Simulation summary

Ba<sub>4</sub>Sb<sub>3</sub>AsO<sub>14</sub> in No. 12; GGA-PBEsol; calculated band gap: 1.04 eV
Zn<sub>2</sub>Cu<sub>6</sub>N in No. 123; SG4; density of states within about 0.2 eV of the Fermi level: 0.268 states/eV per atom
BiNbO4 in Cmc21; HSE; calculated band gap: 3.74 eV [lab value: BiNbO4 (phase not stated): band gap 3.5 eV]
Ga<sub>3</sub>In<sub>3</sub>S<sub>3</sub>Te<sub>2</sub>Se in No. 157; rev-vdW-DF2 (remark: doubtful: it includes the strain energy of another functional's geometry); formation energy: -0.42 eV/atom